Calculated properties

Compound  Symmetry  Functional  Compression modulus [GPa]
rhombohedral Ta2Nb2C3  #160  MACE-MPA-0 (machine-learned potential)  296